{"formula": "β-Si₃N₄(0001) surface with 6.0 NH₂ and 6.0 NH groups per nm²", "case": "C atom (in a molecule with no bond to the surface; bonded to 3 C and Ru; one of 3 alike) of intact adsorbed (2,4-dimethylpentadienyl)(ethylcyclopentadienyl)ruthenium, θ = 0.67 nm⁻²", "xc": "r2SCAN+rVV10", "min. C-C bond distance [Å]": 1.43, "longest C–C bond length [Å]": 1.50, "internuclear distance of the carbon-ruthenium bond [Å]": 2.16, "height above the topmost non-hydrogen atom of the adsorbate-free surface [Å]": 4.5}
{"formula": "bare (110)-oriented molybdenum surface", "case": "C atom (bonded to 3 C and Ru; one of 2 alike) of intact adsorbed (2,4-dimethylpentadienyl)(ethylcyclopentadienyl)ruthenium, θ = 0.89 nm⁻²", "xc": "r2SCAN+rVV10", "remark": "partly dissociated, with a bond stretched by over 18%", "min. C-C bond distance [Å]": 1.42, "longest C–C bond length [Å]": 1.50, "internuclear distance of the carbon-ruthenium bond [Å]": 2.33, "height above the topmost non-hydrogen atom of the adsorbate-free surface [Å]": 3.4}
{"formula": "bare (100) face of diamond, reconstructed 2×1 with symmetric dimers", "case": "surface C atom (bonded to 3 C, and to B of the adsorbate; 0.1 Å above the adsorbate-free surface's top heavy atom) beside reacted BCl3 (split into BCl2 (on C) and Cl (on C)), θ = 0.99 nm⁻²", "xc": "r2SCAN+rVV10", "remark": "other products may be lower", "min. C-C bond distance [Å]": 1.54, "longest C–C bond length [Å]": 1.65, "interatomic distance of the C-B bond (substrate to adsorbate) [Å]": 1.59}